Simulation summary

formula	case	theory	remark	result
non-crystalline In–Ga–Zn oxide with [In]:[Ga]:[Zn] = 2:2:1	O atom (of a hydroxyl; neighbours In at 2.22 Å (which has 5 O), In at 2.28 Å (6 O), In at 2.42 Å (5 O); H at 0.973 Å; 0.97 Å from the defect) at interstitial H (charge +1; as a hydroxyl; nearest metals In at 2.6 Å, In at 2.8 Å, In at 2.9 Å, In at 3.0 Å and Ga at 3.1 Å)	r²SCAN ΔSCF	a learned potential made the glass; without the cell's charged background, about 0.2 eV higher per unit of positive charge	O 1s core-level binding energy shift relative to the O average in the defect-free film 1.50 eV
acid dissociation C3H11N2⁺ ⇌ C3H10N2 + H⁺ in water	ligand, in any protonation state: 1,3-diaminopropane	ωB97M-V/C-PCM//B3LYP-D4 with no outer waters and a literature proton hydration energy	the same calculation in ωB97M-V/SMD missed its lab check	−log Ka at 25 °C 9.3